Calculated properties

DFT (LDA) gives the (100) surface plane of Mn2Sb (P4/nmm) (3.9 Å thick layer) (remark: not the ground state) an E_vac − E_F of 4.3 eV.
PW91 gives the (110) surface of WMoSi4 (P4/mmm) (9.0 Å film) a calculated electronic band gap of 0.0 eV.
DFT-PBEsol predicts that a neutral As-on-Al antisite (site 5 of 6) in Al6PAs5 (Pm) (24-atom cell) has a net magnetic moment of the simulation cell (spin only) of 0.009 μB and a highest spin moment of any atom of 0.001 μB.
DFT-r2SCAN predicts that the (11-20) surface of TiMoN2 (P-6m2) (3.5 Å film) has an E_vac − E_F of 3.7 eV.
PBE+D3(BJ) predicts that F_S (site 2 of 2) in AlPS4 (P222) (on 1 of 16 sublattice sites) has a net magnetic moment of the simulation cell (spin only) of 1 μB and a highest spin moment of any atom of 0.228 μB.
DFT-PBE gives the (110) surface plane of D03-ordered Fe3Co (8.0 Å thick layer) an E_vac − E_F of 4.8 eV.
DFT-PBEsol gives Ru2Pt (Immm) a lattice constant a of 2.694 Å, a lattice parameter b of 3.786 Å and a lattice constant c of 8.158 Å.
DFT-r2SCAN predicts that Ti_Hf in HfNb3C4 (R-3m) (on 1 of 4 sublattice sites) has a substitutional energy of 0.4 eV.
DFT (LDA) gives Bi_S (site 2 of 2) in BaSrS2O6 (Pm) (doped with 12.5% bismuth) a highest spin moment of any atom of 0.173 μB.
PET-OMat-S (machine-learned potential) gives neutral B_i in Hf3Ge2 (P4/mbm) (30-site supercell, μ_Hf at the Hf-rich limit) an energy of formation of -0.1 eV.
DFT-PBEsol predicts that the (010) surface plane of NbW3 (Cmmm) (6.7 Å thick layer) has a surface energy per unit area of 3.4 J m-2.
DFT-PBEsol predicts that ScAlInGaO6 (R3) has an electron effective mass m* of 0.34 m_0.
DFT-r2SCAN gives N_O (site 6 of 6) in K3TaNb2O9 (Cm) (doped with 11.1% nitrogen) (remark: doubtful) a highest spin moment of any atom of 0.593 μB.
PBEsol0 predicts that rutile TiO2 (P4_2/mnm) has a calculated electronic band gap of 4.1 eV. When it is measured, the band gap is 3.0 eV (rutile).
PET-MAD-S 1.6+D3(BJ) (machine-learned potential) gives a sheet of SnSSe (P3m1) (3 ML) a cleavage energy of 0.3 J m-2.
PBE+U predicts that Ni2GeO4 (Fd-3m) (remark: doubtful) has a highest spin moment of any atom of 1.786 μB. When Ni2GeO4 (Fd-3m) is measured, the ordered moment is 2.2 μB (spinel, for Ni, neutron diffraction).
DFT-PBEsol gives HfTi3O8 (P-4m2) a calculated widest band gap in the vicinity of the Fermi level of 2.065 eV and a calculated highest occupied to lowest unoccupied eigenvalue gap of 2.065 eV.
PET-OMAD-S (machine-learned potential) gives CdZn5Te3Se3 (Cm) an E_form of -0.5 eV per atom.
DFT-PBEsol predicts that In2Ga3AlAs6 (Cm) has a mean atomic volume of 24 Å³/atom.
DFT-r2SCAN gives In_Ge in Ti2Ta2Si3Ge (Pm) (on 1 of 4 sublattice sites) a substitutional energy of 0.9 eV.
HSEsol predicts that Zn substituting for Ru in RuPdSi2 (Pmn21) (12.5% Zn) has a calculated highest occupied to lowest unoccupied eigenvalue gap of 0.122 eV.
DFT-PBE predicts that the (001) surface plane of PtNi2 (Immm) (15.5 Å thick layer) (remark: doubtful: it includes the strain energy of another functional's geometry) has a surface energy per unit area of 2.0 J m-2.
DFT (LDA) predicts that a sheet of MgPbO2 (P4mm) (1L) (remark: doubtful) has an EA of 2.4 eV.
TPSS predicts that Bi2Sb2SeTe5 (P-1) has a calculated highest occupied to lowest unoccupied eigenvalue gap of 0.051 eV.
DFT-PBEsol predicts that Sb_Sn in Cu2FeSnS4 (Fmm2) (on 1 of 4 sublattice sites) has a lattice constant a of 7.642 Å, a lattice parameter b of 7.655 Å, a lattice constant c of 10.52 Å, a mean dopant–neighbour distance over the 4 closest atoms of 2.560 Å and a ΔV_atom/V_atom of 0.481 %.
DFT (LDA) predicts that the (101) surface of PdNi2 (I4/mmm) (10.3 Å film) has a magnetic moment of 0.6 μB per atom.
DFT-PBE gives ZnTe (F-43m) an E_form of -0.5 eV per atom. When it is measured, the formation enthalpy is -119.3 kJ/mol (298 K).
r2SCAN+D3(BJ)-ATM gives I_S (site 4 of 9) in Hf3Zr2S9Se (Cm) (on 1 of 18 sublattice sites) a calculated widest band gap in the vicinity of the Fermi level of 1.228 eV and a calculated highest occupied to lowest unoccupied eigenvalue gap of 0.000 eV.
DFT-PBE gives the (11-20) surface plane of Al5P3As2 (R3m) (7.9 Å thick layer) a surface energy per unit area of 0.8 J m-2.
DFT-PBEsol predicts that a sheet of Ge2SbAlSe5 (P3m1) (1L) (remark: doubtful) has an E_vac − E_VBM of 4.6 eV.
RPBE gives neutral V_Ti (site 2 of 5) in Ti4Si3Ge (P2/m) (32-atom simulation cell) a density of states within about 0.4 eV of the Fermi energy of 0.664 states/eV per atom.
DFT-PBEsol predicts that α-WSi2 (with -0.5% equibiaxial strain applied parallel to (001)) has a density of states within about 0.4 eV of the Fermi energy of 0.130 states/eV per atom.